DFT results

ScSeTe in #2 by DFT-r2SCAN => compression modulus 46 GPa
chalcopyrite CdGeAs2 in #122 by DFT-r2SCAN => compression modulus 61 GPa [lab value: bulk modulus = 69.7 GPa]
FeCoPtAu5 in Pmm2 by EAM (force field) => compression modulus 184 GPa
InGa3As3Sb in #156 by DFT-PBEsol => compression modulus 59 GPa
CsMnBiCl6 in #149 by DFT-PBEsol => compression modulus 15 GPa
Co5Cu in #187 by PET-OMat-S (machine-learned potential) => compression modulus 168 GPa
SrSb4 in #14 by PET-MAD-S 1.6 (machine-learned potential) => compression modulus 27 GPa
Hg2Cd5S7 in #119 by DFT-r2SCAN => compression modulus 60 GPa
BaMgAg2Ta2O8 in #147 by N12 => compression modulus 84 GPa
Ta2MoCo9 in #160 by EAM (force field) => compression modulus 195 GPa
Ti2RhNiAg2Al2 in #22 by PET-OMat-S (machine-learned potential) => compression modulus 114 GPa
FePtPdNi in #25 by EAM (force field) => compression modulus 198 GPa
Y2ScAlN4 in #65 by DFT-PBEsol => compression modulus 179 GPa
SrGa2As2 in P63/mmc by PET-OMat-S (machine-learned potential) => compression modulus 49 GPa
TaFeNi2 in P4/mmm by DFT-PBEsol => compression modulus 244 GPa
BeMnO2 in #122, on the lattice of BeCdO2 by DFT-HSE06 => compression modulus 113 GPa